1. gallium(III) sulfide (Ga₂S₃) (#109): r²SCAN+rVV10 and r²SCAN (remark: signs depend on the cell's orientation) piezoelectric coefficient d15 -3.8 pC/N, piezoelectric coefficient d31 -1.5 pC/N, piezoelectric coefficient d33 1.5 pC/N